Computed values

In₃Te (Pnma) | DFT-PBEsol | density of states within about 0.4 eV of the Fermi level: 0.374 states/eV per atom
V5Mo (P-3m1), Nb substituting for V (site 1 of 3), 1 in 30 | r2SCAN+SOC | density of states within about 0.4 eV of the Fermi level: 1.340 states/eV per atom
Cd₃HgO₄ (Pmn2₁), (110) surface plane, 9.6 Å film | HISS (remark: doubtful: it includes the strain energy of another functional's geometry) | surface energy: 0.79 J/m²
Sc₄HfN₅ (Immm), (010) surface plane, 8.9 Å film | r2SCAN+SOC | computed band gap: 0.00 eV
Fe₃Al₂Si₃ (P1̄), substitutional niobium impurity at the aluminum site (Nb_Al) (15-fold site), 1 in 8 | optB86b-vdW | computed gap between filled and empty levels: 0.000 eV
SrPtCuAl₅ (Imm2), neutral aluminum interstitial (Alᵢ), 32-atom cell | HISS | density of states within about 0.4 eV of the Fermi level: 0.241 states/eV per atom
Ga₃NPAs (Imm2), (010) surface plane, 3.7 Å film | HSEsol | computed smallest direct gap: 1.350 eV
6H-BaRuO₃ (P6₃/mmc), substitutional titanium impurity at the ruthenium site (Ti_Ru) (site 2 of 2), 1 in 6 | hybrid DFT (HSE06) (remark: doubtful: the cells may be in different spin or electronic states, so their differences needn't come from the stated change) | density of states within about 0.4 eV of the Fermi level: 0.088 states/eV per atom
LaAg4Zn (F-43m), Zr substituting for La, 1 in 4 | DFT (r2SCAN) (remark: doubtful: it includes the strain energy of another functional's geometry) | substitution energy: 1.70 eV
RbAlS2 (Ama2) | DFT-PBEsol | computed band gap: 3.20 eV
Zr₉Mo₄O₃ (P6₃/mmc) | hybrid DFT (HSE06) | density of states within about 0.4 eV of the Fermi level: 0.478 states/eV per atom
Zr₂GaC (R3m) | PET-OMat-S (machine-learned potential) | shear modulus (Hill average): 69.96 GPa | Young's modulus (Hill average): 174.1 GPa | elastic constant C11: 227.0 GPa | elastic constant C12: 72.05 GPa | elastic constant C13: 59.79 GPa | elastic constant C33: 190.3 GPa
Ag7AuGe2Sb (Cm) | DFT (LDA) (remark: doubtful: it includes the strain energy of another functional's geometry) | formation energy: 0.09 eV per atom
Co₂Pd₃Ni (P3m1), (112̄0) surface plane, 5.3 Å film | DFT-PBEsol | surface energy: 2.15 J/m²
K₂NaCdF₆ (I4/m) | DFT (r2SCAN) | lattice constant a: 5.984 Å | lattice constant c: 8.731 Å | density: 3.480 g/cm³ | mean distance to the nearest neighbour: 2.254 Å | shortest distance between two atoms: 2.116 Å
Pd₆Cu₂Ge (P6̄2m), (101̄0) surface plane, 12.5 Å film | DFT-PBEsol | work function: 4.92 eV
Mg₂AuGaSe₄ (I4̄2m) | PET-OMat-S (machine-learned potential) | volume: 26.1 Å³ per atom
Ga₂SbS₄ (I4/m), substitutional arsenic impurity at the antimony site (As_Sb), 1 in 4 | DFT (LDA) (remark: doubtful: the average over energy may be far from the value at the Fermi level itself, and can even change the other way) | density of states within about 0.4 eV of the Fermi level: 0.377 states/eV per atom
Cd₂Zn₄S₅Se (Pm), substitutional bismuth impurity at the cadmium site (Bi_Cd) (next to 4 S), 1 in 4 | SOGGA | net spin moment of the cell: 0.902 μB | largest spin moment on one atom: 0.272 μB
CsNa2TaS4 (I-42m), (100) surface, 3.6 Å film | hybrid DFT (HSE06) | mean distance to the nearest neighbour: 2.547 Å | distance between the film's outermost nuclei: 2.534 Å | shortest distance between two atoms: 2.285 Å
YTiF₆ (Fm3̄m), (001) surface plane, 12.4 Å film | SevenNet-0 (machine-learned potential) | surface energy: 0.57 J/m²
Zr₂Zn₃ (P4/mbm), (100) surface plane, 12.9 Å film | DFT (LDA) | density of states within about 0.2 eV of the Fermi level: 0.666 states/eV per atom
HfTeH₂ (R3m), substitutional iodine impurity at the tellurium site (I_Te), 1 in 16 | DFT-PBEsol (remark: doubtful) | substitution energy: 0.61 eV
Pd₃Sb₂S₂ (I2₁3), neutral antimony vacancy (V_Sb), 28-atom cell | DFT (r2SCAN) | density of states within about 0.4 eV of the Fermi level: 0.288 states/eV per atom